Cu<sub>2</sub>MnSn (#63), (001) slab, thickness t = 6.5 Å; r2SCAN (remark: doubtful: it includes the strain energy of another functional's geometry); surface energy σ 0.9 J m-2
Ag (Fm-3m), (111) surface, 12.0 Å film; r2SCAN+rVV10; WF 4.5 eV; vs lab value: work function = 4.46 eV (single crystal, (111) face)
TiGeSi (#43), (100) slab, thickness t = 3.7 Å; r2SCAN; DOS near E<sub>F</sub> (about ±0.2 eV) 0.534 states/eV per atom
Zn<sub>3</sub>HgS<sub>4</sub> (#215); WC (remark: doubtful: it includes the strain energy of another functional's geometry); enthalpy of mixing ΔH<sub>mix</sub> from the F-43m end members ZnS and HgS 16.84 meV/atom
2H-MoSe2 (P63/mmc), Bi substituting for Mo, 1 in 8; rev-vdW-DF2; lattice constant a 3.399 Å; lattice constant c 12.89 Å; ⟨d⟩ from the doped site to its 6 NNs 2.778 Å; change in average atomic volume 4.770 %
HfMoP (P-62m), (10-10) surface, 18.0 Å film; PBEsol; WF 3.6 eV
ζ-niobium pentoxide, substitutional N impurity at the O site (next to 3 Nb), 1/20 substitution; HSE06@PBE; calculated occupied-unoccupied gap 2.483 eV; net magnetic moment of the simulation cell (spin only) 1 μ_B; largest local magnetic moment (spin contribution) 0.260 μ_B
thortveitite-type indium germanate, substitutional Pb impurity at the In site, 1/6 substitution; PBE; ΔE<sub>sub</sub> 1.8 eV
RbYS<sub>2</sub> (#166), (11-20) slab, thickness t = 8.2 Å; LAK (remark: doubtful: it includes the strain energy of another functional's geometry); surface energy σ 0.7 J m-2
scheelite-type calcium selenate, neutral Ca vacancy, 24-atom supercell, referenced to the pure elements; LDA (remark: doubtful: it includes the strain energy of another functional's geometry); E<sub>form</sub> 11.6 eV
In<sub>2</sub>AlAs<sub>3</sub> (#119), (100) slab, thickness t = 8.5 Å; PBEsol; VBM depth below vacuum 5.0 eV
SbBr<sub>3</sub> (antimony tribromide) (#12); PET-OMat-S+D3(BJ) (machine-learned potential); formation energy from the elements -0.9 eV per atom; vs lab value: SbBr3 (phase not stated): formation enthalpy = -62.1 kcal/mol (298 K)
In<sub>3</sub>Te<sub>4</sub> (#166), substitutional P impurity at the Te site (3-fold site), 1/16 substitution; rVV10 (remark: doubtful: the average over energy may be far from the value at the Fermi level itself, and can even change the other way); DOS near E<sub>F</sub> (about ±0.4 eV) 0.336 states/eV per atom
Nb<sub>4</sub>CoSi (#124), (101) slab, thickness t = 7.7 Å; PBEsol; WF 4.2 eV
Hf2TiCN2 (Imm2), (010) surface, 9.0 Å film; PET-OMat-S (machine-learned potential); surface energy σ 1.2 J m-2
Al<sub>2</sub>PbGeI<sub>2</sub>, substitutional Sn impurity at the Ge site in a sheet, 1/4 substitution; PBEsol (remark: doubtful); WF 4.0 eV
SnSSe (#12); HSE06; calculated minimum direct energy gap 1.746 eV
ZrCoH3 (Cmcm), (100) surface, 3.5 Å film; PBE; net spin moment 0.3 Bohr magnetons per atom
zinc-blende CdS (F-43m), (110) surface, 8.4 Å film; HSE06@PBE; VBM depth below vacuum 6.7 eV; vs lab value: CdS (phase not stated): ionisation energy = 6.7 eV (single crystal, (110) face, 1x1 surface)
AuInTe2 (R3m), (11-20) surface, 4.6 Å film; PBE; average nearest-neighbour interatomic distance 2.707 Å; slab thickness between the outermost nuclei 3.370 Å; shortest interatomic distance d<sub>min</sub> 2.638 Å
ScIn3, (111) film, about 13 Å thick, with Al for the outermost In; PBEsol; DOS near E<sub>F</sub> (about ±0.2 eV) 0.516 states/eV per atom
MgAl2O4 spinel (Fd-3m); HSE06@PBE; calculated energy band gap 7.1 eV
CoB (cobalt monoboride) (#62), (100) slab, thickness t = 10.2 Å; vdW-DF-cx; WF 4.2 eV
LaY3Ta2Nb2O16 (C2); PBEsol; average electron effective mass 3.16 m_e
InGaAlAs<sub>3</sub> (#8), neutral In antisite on the Al site (site 2 of 2), 36-atom supercell, referenced to the pure elements; r2SCAN+D3(BJ)-ATM; E<sub>form</sub> 0.6 eV
alpha-Bi2Pd (C2/m), (010) surface, 6.5 Å film; r2SCAN (remark: doubtful: it includes the strain energy of another functional's geometry); surface energy σ 0.6 J m-2
In<sub>3</sub>GaO<sub>6</sub> (#146); MACE-MPA-0+D3(BJ) (machine-learned potential); formation energy from the elements -1.9 eV per atom
MgSnO<sub>2</sub> (#11), (010) slab, thickness t = 5.3 Å; PBEsol; VBM depth below vacuum 4.5 eV
IrNiGe<sub>2</sub> (#31); LDA; DOS near E<sub>F</sub> (about ±0.2 eV) 0.200 states/eV per atom
BaCuB<sub>2</sub>O<sub>5</sub> (#5), neutral O vacancy (site 1 of 3), 27 atoms per supercell; optB88-vdW; net magnetic moment of the simulation cell (spin only) 3 μ_B; largest local magnetic moment (spin contribution) 0.539 μ_B
Y<sub>2</sub>InCu (#123), neutral Cu antisite on the In site, 32-atom supercell, referenced to the pure elements; r2SCAN; E<sub>form</sub> 0.6 eV
AgCuAl<sub>2</sub> (#187), (11-20) slab, thickness t = 5.7 Å; r2SCAN+SOC; WF 4.3 eV